Simulation summary

Calculations on the gas-phase dissociation Ta(NtBu)(NEtMe)2 → Ta(NEtMe)2 + NtBu with PBE0-D3(BJ)//ωB97X-D3(BJ) (remark: not checked against measurements) yield a bond dissociation energy at 0 K of 5.85 eV. With CCSD(T)//ωB97X-D3(BJ), we obtain for the gas-phase dissociation YI2 → YI + I (remark: not checked against measurements) a bond dissociation energy at 0 K of 3.42 eV. Calculations on the gas-phase dissociation SiMe3(Me-amd) → SiMe3 + Me-amd (Me-amd: N,N'-dimethylacetamidinato) with B2GP-PLYP-D3(BJ)//ωB97X-D3(BJ) (remark: not checked against measurements) yield a bond dissociation energy at 0 K of 4.19 eV. With r2SCAN-D4//ωB97X-D3(BJ), we obtain for the splitting of a free Y(SiH3)Cl2 molecule into neutral Y(SiH3)Cl and Cl fragments (remark: not checked against measurements) a bond dissociation energy at 0 K of 5.35 eV. With PBE0-D3(BJ)//ωB97X-D3(BJ), we obtain for the gas-phase dissociation RuCpH → RuH + Cp (remark: not checked against measurements) a bond dissociation energy at 0 K of 3.60 eV. Calculations on the gas-phase dissociation HNEt2 → NHEt + C2H5 (parent molecule: diethylamine) with B2GP-PLYP-D3(BJ)//ωB97X-D3(BJ) (remark: not checked against measurements) yield a bond dissociation energy at 0 K of 3.36 eV. Calculations on the splitting of a free GaH2I molecule into neutral GaH2 and I fragments with CCSD(T)//ωB97X-D3(BJ) (remark: not checked against measurements) yield a bond dissociation energy at 0 K of 3.25 eV. Calculations on As(NCO)3(g) dissociating to As(NCO)2(g) and NCO(g) with ωB97M-V//ωB97X-D3(BJ) (remark: not checked against measurements) yield a bond dissociation energy at 0 K of 3.24 eV. Calculations on the splitting of a free AsF2Br molecule into neutral AsF2 and Br fragments with B2GP-PLYP-D3(BJ)//ωB97X-D3(BJ) (remark: not checked against measurements) yield a bond dissociation energy at 0 K of 2.81 eV. With PBE0-D3(BJ)//ωB97X-D3(BJ), we obtain for the gas-phase dissociation SnCl2(OtBu) → SnCl(OtBu) + Cl (remark: not checked against measurements) a bond dissociation energy at 0 K of 1.93 eV. With ωB97M-V//ωB97X-D3(BJ), we obtain for the gas-phase dissociation NbF2Cl → NbFCl + F (remark: not checked against measurements) a bond dissociation energy at 0 K of 5.92 eV. Calculations on the gas-phase dissociation AlMe2(OH) → AlMe(OH) + CH3 with PBE0-D3(BJ)//ωB97X-D3(BJ) (remark: not checked against measurements) yield a bond dissociation energy at 0 K of 3.37 eV. With r2SCAN-D4//ωB97X-D3(BJ), we obtain for the splitting of a free Hf(SiH3)Cl3 molecule into neutral Hf(SiH3)Cl2 and Cl fragments (remark: not checked against measurements) a bond dissociation energy at 0 K of 5.47 eV. Calculations on the gas-phase dissociation BMe(OtBu) → BMe + OtBu with r2SCAN-D4//ωB97X-D3(BJ) (remark: not checked against measurements) yield a bond dissociation energy at 0 K of 4.96 eV. Calculations on the splitting of a free LaI2 molecule into neutral LaI and I fragments with ωB97M-V//ωB97X-D3(BJ) (remark: not checked against measurements; includes a large, rough spin-orbit shift; a ground state's spin is unsure; spin-contaminated) yield a bond dissociation energy at 0 K of 3.67 eV. With CCSD(T)//ωB97X-D3(BJ), we obtain for the gas-phase dissociation SiMe(NEt2) → SiMe + NEt2 (remark: not checked against measurements) a bond dissociation energy at 0 K of 4.04 eV. Calculations on the gas-phase dissociation CuH(vtms) → CuH + SiMe3(vinyl) (vtms: vinyltrimethylsilane) with PBE0-D3(BJ)//ωB97X-D3(BJ) (remark: not checked against measurements) yield a bond dissociation energy at 0 K of 1.26 eV. Calculations on the splitting of a free WSF molecule into neutral WS and F fragments with PBE0-D3(BJ)//ωB97X-D3(BJ) (remark: not checked against measurements; a ground state's spin is unsure) yield a bond dissociation energy at 0 K of 6.13 eV. Calculations on the splitting of a free SOCl molecule into neutral SO and Cl fragments with PBE0-D3(BJ)//ωB97X-D3(BJ) (remark: not checked against measurements) yield a bond dissociation energy at 0 K of 2.43 eV. With PBE0-D3(BJ)//ωB97X-D3(BJ), we obtain for the Os + I dissociation channel of the isolated OsI molecule (remark: not checked against measurements) a bond dissociation energy at 0 K of 2.58 eV. Calculations on the splitting of a free SbH2(SH) molecule into neutral SbH(SH) and H fragments with r2SCAN-D4//ωB97X-D3(BJ) (remark: not checked against measurements) yield a bond dissociation energy at 0 K of 2.57 eV. Calculations on the gas-phase dissociation SnMe → Sn + CH3 with ωB97M-V//ωB97X-D3(BJ) (remark: not checked against measurements; an atom's spin-orbit lowering may be too small) yield a bond dissociation energy at 0 K of 2.26 eV. With PBE0-D3(BJ)//ωB97X-D3(BJ), we obtain for the splitting of a free InCl2(NiPr2) molecule into neutral InCl(NiPr2) and Cl fragments (remark: not checked against measurements) a bond dissociation energy at 0 K of 3.69 eV. With r2SCAN-D4//ωB97X-D3(BJ), we obtain for the gas-phase dissociation PMe2(iPr) → PMe(iPr) + CH3 (remark: not checked against measurements) a bond dissociation energy at 0 K of 2.85 eV.